Computed values

Ru3ZnGa2 (P4/mmm, #123) by r²SCAN (remark: without LO-TO splitting) => highest optical phonon frequency at Γ 233 cm-1
Hf5AlC2 (P-6m2) by PBEsol (remark: without LO-TO splitting) => highest optical phonon frequency at Γ 593 cm-1
Ba2PtAu (Amm2, #38), under 3 GPa by SevenNet-l3i5 (machine-learned potential) (remark: without LO-TO splitting) => highest optical phonon frequency at Γ 100 cm-1
ordered Ga0.4Al0.2In0.4Sb (R3m, #160) by r²SCAN (remark: without LO-TO splitting) => highest optical phonon frequency at Γ 319 cm-1
ordered Cs0.5K0.5Ga0.5In0.5Cl3 (R3, #146) by r²SCAN (remark: without LO-TO splitting) => highest optical phonon frequency at Γ 267 cm-1
ScTaO4 (scandium orthotantalate) (C2/c, #15), (001) biaxial strain, ε = -1.2% by PET-OMat-S+D3(BJ) (machine-learned potential) (remark: without LO-TO splitting) => highest optical phonon frequency at Γ 818 cm-1
NbCd2 (P6/mmm) by HSE06 (remark: without LO-TO splitting) => highest optical phonon frequency at Γ 191 cm-1
CaAuAs (P6_3mc, #186) by PET-OMAD-S (machine-learned potential) (remark: without LO-TO splitting) => highest optical phonon frequency at Γ 221 cm-1
TiTa4Mo (C2/m), +1.5% uniaxial strain along [100] by r²SCAN (remark: without LO-TO splitting) => highest optical phonon frequency at Γ 242 cm-1
CsCu4P3 (R-3m, #166) by HSE06 (remark: without LO-TO splitting) => highest optical phonon frequency at Γ 319 cm-1
YSbOS2 (P4/nmm, #129) by HSE06+D3(BJ) (remark: without LO-TO splitting) => highest optical phonon frequency at Γ 563 cm-1
MgFePt2 (P4/mmm), +0.5% biaxial strain in the (001) plane by rVV10 (remark: without LO-TO splitting) => highest optical phonon frequency at Γ 290 cm-1
CuAg3Si2Se6 (P1, #1), under 0.5 GPa by r²SCAN (remark: without LO-TO splitting) => highest optical phonon frequency at Γ 456 cm-1
MgRuPdIn (F-43m, #216), (111) biaxial strain, ε = -0.8% by PBEsol (remark: without LO-TO splitting) => highest optical phonon frequency at Γ 288 cm-1
ordered MgS0.4Se0.6 (Imm2, #44) by PET-MAD-S 1.6 (machine-learned potential) (remark: without LO-TO splitting) => highest optical phonon frequency at Γ 373 cm-1
NbPd4 (I4/m, #87), (001) biaxial strain, ε = -0.5% by r²SCAN (remark: without LO-TO splitting) => highest optical phonon frequency at Γ 199 cm-1